DFT results

Task: estimate the SevenNet-l3i5 (machine-learned potential) result for a substitutional lead impurity at the platinum site (PbPt) (next to 3 Fe, 1 Mo and 4 Sn) in MoFePt₂Sn₂ (No. 160) (1 in every 8 substituted).
Answer: substitution energy E_sub 3.16 eV

Task: estimate the GGA-PBEsol result for a substitutional silicon impurity at the phosphorus site (SiP) (site 2 of 3) in ordered AlP₀.₇₅Sb₀.₂₅ (No. 1) (1 in every 12 substituted).
Answer: substitution energy E_sub 2.06 eV

Q: What does WC give for Sb substituting for Ge (next to 1 Mo, 5 Si and 4 W) in W2MoGe2Si4 (Cm) (1 in 6) (remark: doubtful: it includes the strain energy of another functional's geometry)?
A: The substitution energy E_sub is 1.77 eV.

Task: estimate the GGA-PBEsol result for a substitutional germanium impurity at the gallium site (GeGa) in ordered Ga₀.₂₅Al₀.₇₅N (No. 156) (1 in every 4 substituted).
Answer: substitution energy E_sub 2.65 eV